We ran DFT (LDA) on the (100) surface plane of Mn-Ni-Cu compound MnNiCu2 (I4/mmm) (3.5 Å film) (remark: doubtful: it includes the strain energy of another functional's geometry) and found that its surface energy is 2.3 J/m².